{"compound": "four-coordinate vacancy with one Sr neighbor in the polar phase of HfO2 at a relative chemical potential Δμ(O) of −2 eV", "method": "r2SCAN (Freysoldt)", "depth of the first electron [eV]": 1.63, "relaxation energy of the first electron [eV]": 1.09, "correlation energy U [eV]": 0.480, "binding energy [eV]": 1.82}